Computed values

Pb4 Sn1 Te5 (space group I4/mmm, #139) was studied in r2SCAN+rVV10, where its formation energy per atom equals -0.45 eV atom⁻¹.

Within HSE03, Cs2 F4 V1 (space group I4/mmm, #139) (remark: not the ground state) is found to have a net magnetization of 0.43 Bohr magnetons per atom.